Calculated properties

Compound, Space group, System, Functional, Remark, Result
gaseous C2F3Cl, -, name: chlorotrifluoroethylene, G0W0@ωB97X-D3(BJ)//ωB97X-D3(BJ), not checked against measurements, "binding energy of occupied level 16 (counted from the highest, with levels of like energy grouped) 40.6 eV"
4H-SiC, -, "chlorine on the carbon site next to phosphorus on the carbon site, 4H polytype, charge 0, on the C site with 4 Si at 1.88 to 1.90 Å and the C site with 4 Si at 1.89 Å, atom: Cl with 4 Si at 2.18 to 2.70 Å, part of the defect", PBEsol ΔSCF on r²SCAN geometries, "such values missed their lab check, which had only other elements", core-level Cl 2p binding-energy shift (relative to Cl on C's site at charge +3) -2.07 eV
interstitial oxygen near the interface between amorphous SiO₂ and the underlying amorphous InGaZnO₄, -, "5.1 Å into the amorphous InGaZnO4 from interface 1, bonded to 1 O at charge +2, bonded to 1 Ga + 1 In + 1 Zn at charge 0", HSE06, one site in one model; its depth differs with its charge; this method missed its lab check, isotropic O-17 hyperfine coupling of the atom with the most spin (charge state +2) -42.6 MHz
SiO₂/4H-SiC structure with polar interfaces, -, Si atom (bonded to 3 C at 1.86 to 1.88 Å and 1 S at 2.27 Å; bonded to the added S; 0.8 Å into the 4H-SiC from the interface at the Si face (0001) of 4H-SiC) at a Si dangling bond (backed by three C) with added SH (charge +1; spin moment 1 μB; 0.7 Å into the amorphous SiO2 from the interface at the Si face (0001) of 4H-SiC) in a stack, HSE06 ΔSCF, atoms' shifts narrowly missed their lab check; one small model of the interface; the mean of any spin-split line; the frozen core made Si's shifts 12% too large in test molecules, core-level Si 2p binding-energy shift (relative to the mean line inside the 4H-SiC without the defect) 1.29 eV
INT2 for Si–Ge bond cleavage in SiH₂(GeH₃)-GeH₃ (SiGe cluster model) by aqueous OH⁻, -, "no further explicit waters, etchant at 1 mol/L, associative path; at this point: with the bond broken and a new group on the center", B3LYP-D4/C-PCM, -, Si-Ge distance (bond to the leaving group) 4.134 Å; Si-O distance (new bond) 1.659 Å; angle between the new bond and the bond to the leaving group 50 degrees
phosphorus substituting for silicon with added hydrogen close to the interface between SiO₂ and Si(001), -, 7.8 Å into the Si from interface 1, HSE06, one site in one model; the passivant doesn't stay bonded at the defect, net spin moment (charge state +2) 0.00 μB
rhombohedral perovskite AlLaO₃, -, "nitrogen on the oxygen site, charge +3, C1 symmetry, further mode above the host's phonon bands: the 3rd highest of 3, largest on an O with 2 Al and 3 La as neighbours", r2SCAN, -, harmonic wavenumber 833 cm-1
hexagonal BN, -, "vacant boron site, at the measured lattice, charge 0, spin 1/2, about C2v symmetry, nucleus: N with 2 B at 1.40 to 1.41 Å, with the most spin, mean of 2 alike", HSE06, may be spin-contaminated, net p spin on the atom (in its PAW sphere) 0.548 electrons
pristine (001) facet of m-HfO₂, -, "surface Hf atom (bonded to 6 O; 0.9 Å below the adsorbate-free surface's top heavy atom) beside reacted SiMe3(NHSiMe3) (split into C3H10NSi (on Hf) and C3H9Si (on O)), coverage 0.95 per nm²", HSE06 ΔSCF on r²SCAN+rVV10 geometries, "its lab check passed, but had no case like this; the surface is metastable, as it has a lower form; other products may be lower; less sure for a transition metal in a compound", core-level Hf 4f7/2 binding-energy shift (relative to the substrate's own line) -0.15 eV
amorphous oxide of In and Zn in the atomic ratio 2:1, -, "O atom (bonded to 3 In and 1 Zn; 2.87 Å from the defect) at interstitial H (charge +1; as a hydroxyl; nearest metals Zn at 2.4 Å, In at 2.5 Å, Zn at 2.5 Å, In at 2.9 Å and Zn at 3.1 Å)", HSE06 on r²SCAN geometries, such values missed their lab check; a learned potential made the glass, quadrupole coupling C_Q of ¹⁷O 3.63 MHz
amorphous In-Ga-Zn-O (In:Ga:Zn = 1:4:1), -, "O atom (bonded to 1 In and 2 Ga at 1.83 to 2.44 Å), defect-free, quenched sample 4", LAK on r²SCAN geometries, such values missed their lab check; a learned potential made the glass, quadrupole coupling C_Q of ¹⁷O 5.51 MHz
gaseous RuHF3, -, name: trifluorohydridoruthenium, G0W0@ωB97X-D3(BJ)//ωB97X-D3(BJ), not checked against measurements; a ground state's spin is unsure, "binding energy of occupied level 1 (counted from the highest, with levels of like energy grouped) 10.9 eV; binding energy of occupied level 2 (counted from the highest, with levels of like energy grouped) 14.0 eV; binding energy of occupied level 3 (counted from the highest, with levels of like energy grouped) 15.1 eV; binding energy of occupied level 4 (counted from the highest, with levels of like energy grouped) 15.5 eV; binding energy of occupied level 5 (counted from the highest, with levels of like energy grouped) 16.3 eV; binding energy of occupied level 6 (counted from the highest, with levels of like energy grouped) 16.8 eV"
HfZrO4, Pc, "Ag on Hf's site, net spin 0 μB at charge -1 and 1 μB at charge -2", r2SCAN, such values missed their lab check, emission width at 0 K (electron capture at charge -1) 0.55 eV
pre-reactive complex for gas-phase ligand exchange between Hf(CH₃)₃F and Al(CH₃)₃ to form Hf(CH₃)₄ and Al(CH₃)₂F, -, singlet, ωB97X-D3(BJ), -, C-Al Mayer bond order (additional bond between the two reactants) 0.75; total Hirshfeld charge on the first reactant's atoms -0.08 e
interstitial B beneath the Ni-terminated (100) surface of δ-Ni₂Si, -, "axes b < a < c, 1.9 B atoms/nm², most stable site 2.15 to 4.3 Å deep", rev-vdW-DF2, "a host atom moved far off its site; metastable, as a structure with a displaced host atom lies lower", vibrational frequency of B in the fixed host (lowest of three modes) 370 cm⁻¹; vibrational frequency of B in the fixed host (middle of three modes) 386 cm⁻¹; vibrational frequency of B in the fixed host (highest of three modes) 545 cm⁻¹
HI adsorbed on the Ir(111) surface with 1.9 preadsorbed Cp ligands per nm², -, 1.61 nm² cell, r²SCAN+rVV10//rev-vdW-DF2, the same calculation in rev-vdW-DF2 missed its lab check on clean surfaces; the layer rearranges into a lower form than its reference, adsorption energy (negative if bound) -0.55 eV
zincblende GaP, -, "chromium at an interstitial site, in the lowest form on its migration path", PBEsol, not checked against measurements, "relaxation volume (charge +1, Fermi level at the valence band top) 10.5 Å³; relaxation volume (charge +1, Fermi level at the conduction band bottom) 7.1 Å³"
wurtzite BeO, P63mc, "interstitial Ta, in the growth that favours it most, with chemical potentials relative to the elements of 0 eV for Ta", r²SCAN with HSE06 band edges, a lower state may be missing; an unsure finite-size correction; the guest may have taken a host atom's site; not checked against measurements, formation energy with Fermi level at valence band top (charge +4) -3.75 eV; formation energy with Fermi level at valence band top (charge +3) -0.85 eV
pristine AlN(101̄0), -, "ordered monolayer of the phosphonic acid C11H23O3P (R-PO(OH)2 → RPO3H* + H*, R = undec-10-enyl, H* on a surface anion), 4.32 molecules per nm², 2 per cell", rev-vdW-DF2, "this kind of calculation missed its lab check; such tilts were far too large; protons moved, so the layer isn't quite the equation's product; the molecules pull a cation off the surface, and may etch it", mean tilt of the tails from the surface normal 39.5 degrees
the reaction AlI3* → AlI2* + I* on Al-terminated Al3Ti(110) precovered with 8.6 Br per nm², -, 1.4 nm² cell, harmonic transition-state theory on RPBE//rev-vdW-DF2, "the layer has a lower arrangement that the search missed; the surface itself rearranges; counts from the reactant's rearranged layer; the top may be too high, as its layer is in a higher form than the reactant's; may include a further rebuilding of the surface; may be too fast, as any rise to the separated fragments isn't counted", "log10 of the reaction probability per collision from the gas (300 °C, if the layer doesn't block it) -23.1"
corundum (Al₂O₃), -, "selenium on the oxygen site, charge +1, spin 1/2, about C2 symmetry, nucleus: O with 4 Al at 1.87 to 2.01 Å, 2.68 Å from the atom with the most spin, mean of 2 alike", HSE06, this charge is never the stable one, principal ¹⁷O hyperfine value (smallest in size) -3.91 MHz; principal ¹⁷O hyperfine value (middle in size) -3.99 MHz; principal ¹⁷O hyperfine value (largest in size) -26.2 MHz; core-polarization part of the isotropic ¹⁷O hyperfine coupling 5.91 MHz
an O vacancy near the interface of amorphous SiO2 on monolayer MoS2, -, "3.5 Å into the amorphous SiO2 from interface 2, at a site bonded to 2 Si, Fermi level at the VBM of monolayer MoS2, against O2 molecules", HISS, one site in one model; not checked against measurements, formation energy (charge 0) 6.25 eV
rutile-type GeO₂(110) slab with 2.8 HBr per nm² adsorbed on its originally bare surface, -, 1.07 nm² cell, r²SCAN+rVV10, sensitive to the slab's thickness, shift of the vacuum level from the unmodified surface (against the potential deep in the slab) -0.29 eV
adsorbate-free Ge(100) with buckled Ge-Ge dimers in a p(2×2) arrangement, -, "surface Ge atom (bonded to 3 Ge, and to Al of the adsorbate; 0.2 Å below the adsorbate-free surface's top heavy atom) beside intact adsorbed AlMe2(OiPr), coverage 0.78 per nm²", PBEsol ΔSCF on r²SCAN+rVV10 geometries, "its lab check passed, but had no case like this; a 3p hole stands in for the 3d one", "core-level Ge 3d5/2 binding energy (from the vacuum level of the adsorbate-free surface, calibrated to one measured line) 33.44 eV; core-level Ge 3d5/2 binding-energy shift (relative to the substrate's own line) -0.39 eV"